Pt8Pd, (110) film, thickness ≈ 12 Å, indexed as {100} in the underlying cubic cell, Ni substituted for the outermost Pt
functional: HSE12s
calculated band gap: 0.0 eV

Ag3AuSn [Cm, no. 8]
functional: DFT (r2SCAN)
elastic Debye temperature: 137.3 K

TiV2Si6 [C222, no. 21]
functional: r²SCAN+D3(BJ)-ATM
energy of formation: -0.5 eV/atom

RhPt5, (100) film, t ≈ 10 Å, outermost Pt atoms replaced with Pd
functional: DFT (r2SCAN)
calculated band gap: 0.0 eV

RuAgF6 [P-31c, no. 163]
functional: DFT (r2SCAN)
bulk modulus: 17 GPa

BaCaSn2O6 [Pmn2_1, no. 31], N-on-O substitution (site 1 of 4), substituted fraction x = 1/24
functional: DFT (r2SCAN)
net spin moment of the cell: 1 μB
largest spin moment on one atom: 0.741 μB

Sr4SbTe3 [Pm-3m], Pb substituting for Sb, 1 in 4
functional: BEEF-vdW
substitution energy: 1.0 eV

TiSiO4 [P-421m], (001) surface, 5.7 Å film
functional: DFT (PBEsol)
ionization energy: 7.5 eV

InGa2P3 [C2/m, no. 12]
functional: DFT (PBEsol)
volume: 22 Å³/atom

CdZn2S3 [Cc, no. 9]
functional: hybrid DFT (HSE06)
calculated band gap: 2.8 eV

(11-20) In4PAsSb2 surface [P3m1, no. 156], 11.0 Å thick
functional: DFT (r2SCAN)
calculated band gap: 1.0 eV

MgSc4PdCu2 [R-3m, no. 166]
functional: optPBE-vdW
remark: doubtful: it includes the strain energy of another functional's geometry
energy of formation: -0.4 eV/atom

Ge2S3Se [Cm, no. 8]
functional: r²SCAN+rVV10
energy of formation: -0.4 eV/atom

BaSrGeSe4 [P2_1/m, no. 11], Bi-on-Ge substitution, substituted fraction x = 1/4
functional: r²SCAN+rVV10
remark: doubtful: it includes the strain energy of another functional's geometry
substitution energy: 1.8 eV

Rb2WF4Cl2 [C2/m, no. 12], Se-on-Cl substitution, substituted fraction x = 1/8
functional: hybrid DFT (HSE06)
density of states within about 0.4 eV of the Fermi level: 0.111 states/eV per atom

Bi2In2GaSbSe9 [Cm, no. 8]
functional: rev-vdW-DF2
volume: 27 Å³/atom